Crystal, Symmetry, System, Theory, Remark, Result
reaction Ni(CH2CHCH2)(Cp)* → Ni(CH2CHCH2)* + (Cp)* on Ni/Si-terminated NiSi(111) precovered with 2.6 H per nm², -, surface cell area 1.16 nm², harmonic transition-state theory on r²SCAN+rVV10//rev-vdW-DF2, "the same calculation in rev-vdW-DF2 missed its lab check on clean surfaces' barriers; the layer rearranges into a higher form than its reference, and a lower one may exist; the barrier may be too high, as the path starts above the reactants' lowest state; DFT didn't follow the whole path; may be too fast, as any rise to the separated fragments isn't counted", log10 of the forward rate constant in s⁻¹ at 200 °C 7.0; log10 of the forward rate constant in s⁻¹ at 300 °C 8.1; log10 of the forward rate constant in s⁻¹ at 400 °C 8.9
amorphous gallium-zinc oxide (1:5 Ga:Zn), -, "Zn atom (bonded to 4 O; to 3 O without the defect; 2.45 Å from the defect) at interstitial H (charge -1; as a hydroxyl; nearest metals Zn at 2.3 Å, Zn at 2.4 Å, Zn at 2.5 Å, Ga at 2.5 Å and Zn at 2.7 Å)", DFT-r2SCAN, "such values missed their lab check; a learned potential made the glass; metals trap two of the electrons, and in HSE06 such forms are almost never as stable as charge +1; includes a lasting rearrangement of the glass", C_Q(⁶⁷Zn) 40.1 MHz; quadrupolar asymmetry parameter ηQ 0.59
α-cristobalite SiO2(101) with 4.9 single silanols per nm², -, "band of the Ru-O stretch of OH bonded to Ru (mixed with the Ru-O stretch of O bonded to Ru and Si; one mode per cell) at the reacting site after the step O-Ru(C5H5)* + H2O + H2O → O-Ru(OH)* + CpH + H2O (earlier: RuCp2 binds at O-H and loses Cp as CpH), 1.6 nm² cell", DFT-PBEsol, "not checked against measurements; the product may have lower forms; less sure, as it couples to atoms that were held", IR intensity per cell from the dynamic dipole normal to the surface 3.4 km/mol
Si vacancy near the SiO2/Si(001) interface (model 2), -, "in the silicon, 2.7 Å away from interface 1", DFT-r2SCAN, one site in one model; one charge is only metastable; includes a wider rearrangement of the stack; the same calculation in HSE06 missed its lab check, "E(+1/0) − EV, with EV of Si -0.05 eV; E(-1/-2) − EV, with EV of Si 0.93 eV"
"dangling bond on a silicon atom with two Si and one O nearest neighbors, in the vicinity of the Al2O3/Si(001) interface", -, "0.6 Å into the Si from interface 1, the upper (001) face of Si against Al2O3, total charge 0, reaction: Si• + HCl → Si-Cl + H", LC-ωPBE, one path at one site in one model; not checked against measurements, asymptotic reaction energy (separated reactants to separated products) 0.90 eV
bond cleavage in SiH2Cl2* giving SiH2Cl* + Cl* on Si-terminated C54-TiSi2(111) after preadsorption of 5.9 I atoms nm⁻², -, surface cell area 1.36 nm², RPBE//rev-vdW-DF2, the layer has a lower arrangement that the search missed; the surface itself rearranges; counts from the reactant's rearranged layer; the saddle is mainly another motion than the bond's breaking; it binds differently on the clean surface; the clean surface's value is doubtful, "ΔEa,app (covered − clean), with gas-phase reference states 1.68 eV"
HCOOH on aminated m-HfO2(001) with 3.8 nm⁻² of bridging NH2 and 3.8 nm⁻² of bridging OH, -, "not dissociated, surface concentration 0.95E14 cm-2", rev-vdW-DF2//r²SCAN+rVV10, "not checked against measurements; the surface is metastable, as it has a lower form; at best metastable, as a reacted form is lower in r2SCAN+rVV10", binding energy to the surface (negative if bound) -0.82 eV
Hf2Si2O5N2 in non-crystalline form, -, "one Ar atom, at the migration bottleneck of one glass model, centred 1.04 Å from the nearest atom before gas insertion, tightest contact 2.51 Å from guest Ar to host O", PBE0-D3(BJ) on r²SCAN+rVV10 geometries, "not checked against measurements; a learned potential made the glass; bonds of the glass change; what the saddle joins is unconfirmed; the top is approximate, as no saddle converged", "permeation barrier (highest point on the lowest-barrier path through the glass, relative to the free gas) 4.59 eV; migration energy Em (deepest site to the peak of the lowest-barrier path across the glass) 4.89 eV"
short-circuited capacitor of tetragonal P4mm PbTiO3(001) with Ni-terminated NiAl(001) electrodes, -, "film 16 cation planes thick, bottom/top terminal layers TiO2/PbO, CsCl-type NiAl electrodes adopting the film's in-plane lattice parameter, abrupt, single-domain, polarization directed toward the upper interface", PBEsol with a finer k-mesh on r²SCAN+rVV10 geometries, the same calculation in HSE06 missed its lab check, electron injection barrier at the electrode from which the polarization points away 0.87 eV; n-type SBH (polarization into the interface) 0.33 eV; hole barrier Φh at the interface with negative bound polarization charge 0.80 eV; depth of the valence-band maximum below the electrode Fermi level (P toward the interface) 1.35 eV
H_i near the interface of Al0.5Ga0.5N grown pseudomorphically on GaN(0001), -, "5.1 Å into GaN from interface 2, N face (000-1) of GaN against Al0.5Ga0.5N, bonded to 1 N at charge +1 and to 3 Ga at charge -1", HISS, one site in one model; a metastable level in HSE06; the same calculation in HSE06 missed its lab check, defect transition level (0/-1) above EV of GaN 2.41 eV
hexagonal La2O3, P-3m1, "Co migration by the interstitial mechanism, path: the lowest for long-range travel within one plane, charge +1", DFT-PBEsol, the supercell may bias an open shell's anisotropy; not checked against measurements, "lowest principal component of the activation elastic dipole tensor, transition state minus the orientation average of the ground state (positive if the crystal expands) 6.5 eV; middle principal value of the elastic dipole difference between the transition state and the orientational average of the ground state, positive for expansion 9.0 eV; maximum eigenvalue of the elastic dipole difference P_saddle − ⟨Pgs⟩, with ⟨ ⟩ the average over orientations (positive = expansive) 14.6 eV"
rhombohedral perovskite lanthanum aluminate, -, "defect pair of a Hf atom occupying an Al lattice site and a Ca atom occupying a La lattice site, charge 0, atom: Ca with 12 O at 2.45 to 3.06 Å and 1 Al at 3.11 Å, part of the defect", DFT-r2SCAN, -, QTAIM atomic charge of Ca in the ground state 1.61 e
C-type yttrium oxide, -, "defect pair of a native O interstitial and a native O interstitial, charge -1, spin 1/2, about C1 symmetry, nucleus: Y with 7 O at 2.26 to 2.36 Å, 2.26 Å from the atom with the most spin", DFT-HSE06, this charge is never the stable one; the isotropic part lacks core polarization, ⁸⁹Y hyperfine A-tensor eigenvalue of smallest magnitude 7.84 MHz; ⁸⁹Y principal hyperfine coupling constant (intermediate in magnitude) 8.98 MHz; ⁸⁹Y hyperfine A-tensor eigenvalue of largest magnitude 9.57 MHz
Mo(110) with 0.9×10¹⁴ Cl/cm² on its terrace, -, "etch step *MoOCl + *Cl → MoOCl2(g) (the Mo is an adatom, and takes Cl from the terrace), 1.12 nm² surface cell", rev-vdW-DF2//r²SCAN+rVV10, not checked against measurements; the open-shell product is less sure, "E_rxn to the isolated products 5.70 eV; product desorption energy, starting from its lowest-energy adsorption mode found 5.08 eV"
gaseous MoH2F, -, name: fluorodihydridomolybdenum, binary-encounter-Bethe (BEB) theory on G0W0 levels//ωB97X-D3(BJ), not checked against measurements, σ_max (total electron-impact ionization) 7.65 Å²; incident electron energy at maximum ionization cross section 78 eV
RhAl, Pm-3m, Fe on Rh's site, RPBE on r²SCAN geometries, not checked against measurements, "defect formation energy of dissolved Fe, chemical potentials fixed by bulk Fe and bulk Rh 1.34 eV"